DFT results

formula  system  functional  remark  initial-state Zn 1s binding-energy shift (relative to its element's mean in the defect-free film) [eV]  initial-state Zn 1s binding-energy shift (relative to the same atom without the defect) [eV]
amorphous InGaZnO4  Zn atom (bonded to 4 O; 3.59 Å from the defect) at an O vacancy (charge 0; the missing O was bonded to 3 In and 1 Ga; nearest metals In at 1.9 Å, In at 2.0 Å, In at 2.5 Å, Ga at 2.5 Å and Ga at 2.9 Å)  DFT (r2SCAN)  not checked against measurements; a learned potential made the glass; with the core hole its sign may differ  -0.52  -0.22